DFT-r2SCAN predicts that orthorhombic Ir2RuV (space group #40) has a shear modulus μ of 186 GPa, a Young's modulus of 470 GPa, a ν of 0.26, a volumetric mass density of 16.3 g/cm^3, a bulk modulus of 333 GPa and an elastic anisotropy index Aᵁ of 0.06. DFT-r2SCAN gives orthorhombic MgSrGe3 (space group #63) a shear modulus μ of 24.0 GPa, a Young's modulus of 62.0 GPa, a ν of 0.29, a volumetric mass density of 4.67 g/cm^3, a bulk modulus of 49.3 GPa and an elastic anisotropy index Aᵁ of 0.68. DFT-r2SCAN gives monoclinic Th2NaK3O6 (space group #15) a shear modulus μ of 31.5 GPa, a Young's modulus of 81.0 GPa, a ν of 0.29, a volumetric mass density of 5.45 g/cm^3, a bulk modulus of 61.8 GPa and an elastic anisotropy index Aᵁ of 0.53. r2SCAN+rVV10 gives monoclinic Sn2Ba3P4 (space group #14) a shear modulus μ of 25.4 GPa, a Young's modulus of 63.8 GPa, a ν of 0.25, a volumetric mass density of 4.63 g/cm^3, a bulk modulus of 42.8 GPa and an elastic anisotropy index Aᵁ of 0.96. DFT-r2SCAN predicts that tetragonal Au3Cu2 (space group #139) has a shear modulus μ of 26.8 GPa, a Young's modulus of 76.1 GPa, a ν of 0.42, a volumetric mass density of 15.7 g/cm^3, a bulk modulus of 155 GPa and an elastic anisotropy index Aᵁ of 2.6. DFT-r2SCAN predicts that tetragonal Cu2HfY (space group #123) has a shear modulus μ of 41.2 GPa, a Young's modulus of 109 GPa, a ν of 0.32, a volumetric mass density of 8.75 g/cm^3, a bulk modulus of 101 GPa and an elastic anisotropy index Aᵁ of 0.27. DFT-r2SCAN predicts that orthorhombic GaBa2Si (space group #38) has a shear modulus μ of 18.4 GPa, a Young's modulus of 45.4 GPa, a ν of 0.23, a volumetric mass density of 4.59 g/cm^3, a bulk modulus of 27.6 GPa and an elastic anisotropy index Aᵁ of 1.0. DFT-r2SCAN gives La2Zn3Al5 (space group Ibam) a shear modulus μ of 50.5 GPa, a Young's modulus of 125 GPa, a ν of 0.23, a volumetric mass density of 5.03 g/cm^3, a bulk modulus of 78.0 GPa and an elastic anisotropy index Aᵁ of 0.61. DFT-r2SCAN gives hexagonal AlNi3YB (space group #191) a shear modulus μ of 72.1 GPa, a Young's modulus of 188 GPa, a ν of 0.30, a volumetric mass density of 6.51 g/cm^3, a bulk modulus of 156 GPa and an elastic anisotropy index Aᵁ of 0.31. DFT-r2SCAN predicts that Co2PdGa3 (space group P4/mmm) has a shear modulus μ of 68.0 GPa, a Young's modulus of 181 GPa, a ν of 0.33, a volumetric mass density of 9.49 g/cm^3, a bulk modulus of 174 GPa and an elastic anisotropy index Aᵁ of 0.64. DFT-r2SCAN gives tetragonal CuBaAsF (space group #129) a shear modulus μ of 31.2 GPa, a Young's modulus of 80.1 GPa, a ν of 0.28, a volumetric mass density of 5.99 g/cm^3, a bulk modulus of 61.5 GPa and an elastic anisotropy index Aᵁ of 0.64. DFT-r2SCAN predicts that BaHf(BO3)2 (space group R-3) has a shear modulus μ of 42.9 GPa, a Young's modulus of 113 GPa, a ν of 0.31, a volumetric mass density of 5.53 g/cm^3, a bulk modulus of 85.5 GPa and an elastic anisotropy index Aᵁ of 3.6. DFT-r2SCAN predicts that cubic Pt6Pd2B (space group #225) has a shear modulus μ of 31.3 GPa, a Young's modulus of 89.8 GPa, a ν of 0.44, a volumetric mass density of 17.6 g/cm^3, a bulk modulus of 235 GPa and an elastic anisotropy index Aᵁ of 0.01. As measured, Hf3P2 (Pnma) has a density of 11.1 g/cm³ (X-ray). DFT-r2SCAN gives orthorhombic Hf3P2 (space group #62) a shear modulus μ of 86.0 GPa, a Young's modulus of 219 GPa, a ν of 0.27, a volumetric mass density of 11.1 g/cm^3, a bulk modulus of 159 GPa and an elastic anisotropy index Aᵁ of 0.37. DFT-r2SCAN gives tetragonal Zn4Au3AgBa2 (space group #115) a shear modulus μ of 13.6 GPa, a Young's modulus of 38.0 GPa, a ν of 0.40, a volumetric mass density of 9.03 g/cm^3, a bulk modulus of 62.9 GPa and an elastic anisotropy index Aᵁ of 2.4. DFT-r2SCAN predicts that orthorhombic CrW3B3 (space group #63) has a shear modulus μ of 199 GPa, a Young's modulus of 501 GPa, a ν of 0.26, a volumetric mass density of 14.4 g/cm^3, a bulk modulus of 349 GPa and an elastic anisotropy index Aᵁ of 0.44. DFT-r2SCAN predicts that trigonal RhNaSe2 (space group #164) has a shear modulus μ of 33.9 GPa, a Young's modulus of 86.0 GPa, a ν of 0.27, a volumetric mass density of 5.77 g/cm^3, a bulk modulus of 59.5 GPa and an elastic anisotropy index Aᵁ of 0.36. DFT-r2SCAN predicts that SrP2 (space group P21/c) has a shear modulus μ of 27.2 GPa, a Young's modulus of 67.1 GPa, a ν of 0.23, a volumetric mass density of 3.38 g/cm^3, a bulk modulus of 41.6 GPa and an elastic anisotropy index Aᵁ of 0.18. DFT-r2SCAN predicts that tetragonal NbTiSi2Sb2 (space group #99) has a shear modulus μ of 103 GPa, a Young's modulus of 243 GPa, a ν of 0.18, a volumetric mass density of 6.74 g/cm^3, a bulk modulus of 129 GPa and an elastic anisotropy index Aᵁ of 0.16. DFT-r2SCAN predicts that monoclinic Al3Zn4Ag2 (space group #12) has a shear modulus μ of 27.9 GPa, a Young's modulus of 76.0 GPa, a ν of 0.36, a volumetric mass density of 6.55 g/cm^3, a bulk modulus of 88.9 GPa and an elastic anisotropy index Aᵁ of 1.3. DFT-r2SCAN gives hexagonal Ti4PN2S (space group #187) a shear modulus μ of 135 GPa, a Young's modulus of 331 GPa, a ν of 0.22, a volumetric mass density of 4.83 g/cm^3, a bulk modulus of 200 GPa and an elastic anisotropy index Aᵁ of 0.14. DFT-r2SCAN gives hexagonal PbCdYb (space group #189) a shear modulus μ of 22.4 GPa, a Young's modulus of 58.1 GPa, a ν of 0.30, a volumetric mass density of 10.1 g/cm^3, a bulk modulus of 47.8 GPa and an elastic anisotropy index Aᵁ of 0.22. r2SCAN+rVV10 predicts that orthorhombic Nb2Cs5S4Cl9 (space group #71) has a shear modulus μ of 8.7 GPa, a Young's modulus of 22.7 GPa, a ν of 0.30, a volumetric mass density of 3.58 g/cm^3, a bulk modulus of 18.4 GPa and an elastic anisotropy index Aᵁ of 0.74. DFT-r2SCAN predicts that monoclinic Pt2BaSi2 (space group #15) has a shear modulus μ of 40.3 GPa, a Young's modulus of 108 GPa, a ν of 0.34, a volumetric mass density of 9.00 g/cm^3, a bulk modulus of 110 GPa and an elastic anisotropy index Aᵁ of 0.82. DFT-r2SCAN gives tetragonal Cu2Mg3 (space group #127) a shear modulus μ of 37.9 GPa, a Young's modulus of 95.0 GPa, a ν of 0.25, a volumetric mass density of 3.93 g/cm^3, a bulk modulus of 64.1 GPa and an elastic anisotropy index Aᵁ of 1.1. DFT-r2SCAN predicts that tetragonal Zn2Pt9Co (space group #123) has a shear modulus μ of 83.1 GPa, a Young's modulus of 223 GPa, a ν of 0.35, a volumetric mass density of 18.4 g/cm^3, a bulk modulus of 241 GPa and an elastic anisotropy index Aᵁ of 0.41. DFT-r2SCAN gives monoclinic Cu2CoSc8 (space group #12) a shear modulus μ of 37.3 GPa, a Young's modulus of 95.3 GPa, a ν of 0.28, a volumetric mass density of 4.12 g/cm^3, a bulk modulus of 71.3 GPa and an elastic anisotropy index Aᵁ of 0.39. r2SCAN+U predicts that monoclinic CrScCa2O6 (space group #14) has a shear modulus μ of 88.6 GPa, a Young's modulus of 227 GPa, a ν of 0.28, a volumetric mass density of 4.02 g/cm^3, a bulk modulus of 170 GPa and an elastic anisotropy index Aᵁ of 0.14. DFT-r2SCAN predicts that tetragonal Pt2Pd2Ca2P3 (space group #119) has a shear modulus μ of 43.5 GPa, a Young's modulus of 117 GPa, a ν of 0.35, a volumetric mass density of 8.02 g/cm^3, a bulk modulus of 127 GPa and an elastic anisotropy index Aᵁ of 0.15. DFT-r2SCAN predicts that orthorhombic Ba3(BO3)2 (barium orthoborate) (space group #58) has a shear modulus μ of 18.7 GPa, a Young's modulus of 51.5 GPa, a ν of 0.38, a volumetric mass density of 4.68 g/cm^3, a bulk modulus of 69.3 GPa and an elastic anisotropy index Aᵁ of 2.7. DFT-r2SCAN gives Ba2PdZn4Ga3 (space group P-4m2) a shear modulus μ of 24.1 GPa, a Young's modulus of 63.1 GPa, a ν of 0.31, a volumetric mass density of 6.52 g/cm^3, a bulk modulus of 54.9 GPa and an elastic anisotropy index Aᵁ of 0.72. DFT-r2SCAN predicts that cubic BiAu4Sr (space group #216) has a shear modulus μ of 25.0 GPa, a Young's modulus of 68.9 GPa, a ν of 0.38, a volumetric mass density of 13.6 g/cm^3, a bulk modulus of 93.5 GPa and an elastic anisotropy index Aᵁ of 0.05.